DFT results

Calculations on a ferroelectric o-phase (Pca21) Hf₀.₅Zr₀.₅O₂ (001) layer between two grounded O-terminated RuO₂ (100) contacts (4 cation planes thick, ordered alloy, rutile RuO2 strained to fit the film, abrupt single-domain model, polarization counted from cubic fluorite, polarity named as it started, at the interface that the polarization points toward) with r2SCAN+rVV10 (remark: not checked against measurements; the film distorted out of its phase; the film reconstructed here) yield a Zr(film)–O(electrode) contacts per unit interface area of 6.3 per nm², a length of the shortest contact between zirconium in the film and oxygen in the electrode of 2.07 Å, an average Zr–O contact length (Zr in the film, O in the electrode) of 2.31 Å, a Hf(film)–Ru(electrode) contacts per unit interface area of 7.6 per nm², a length of the shortest contact between hafnium in the film and ruthenium in the electrode of 2.70 Å and an average Hf–Ru contact length (Hf in the film, Ru in the electrode) of 3.34 Å.